Simulation summary

With optB88-vdW//r²SCAN+rVV10, we obtain for the reaction [C4H9S]* + TiI4 → I* + [C4H9S]TiI3* at a full inhibitor layer of butanethiol (bound by BuSH → C4H9S* + ½ H2; 5.6 per nm²), less one molecule per cell, on clean TiN(100) (supercell area of 1.78 nm²) (remark: not checked against measurements; in the adsorbed product the ligand only bridges to the surface; other bonds change too; the reference layer relaxed to a lower form) a reaction energy (from the separated reactants to the adsorbed products) of 0.84 eV.